First-principles data

β-phase Ga₂O₃ (C2/m) at a doping level of 1.6×10²¹ cm⁻³ (As substituting for 4.17% of the Ga atoms), neutral charge state, periodic dopant images, 6 O nearest neighbours, cell held at the pristine r2SCAN lattice, point symmetry m (Cs) by r²SCAN (remark: not checked against measurements; another form is close in energy, and other methods may prefer it) → average distance from As to its nearest neighbors 2.120 Å, smallest first-neighbour distance around arsenic 1.937 Å, longest As nearest-neighbor bond length 2.323 Å, As off-center displacement 0.10 Å, average first-nearest-neighbor (1NN) distance at the host site prior to substitution 1.998 Å, mean Δa/a0 (free cell) 0.464 %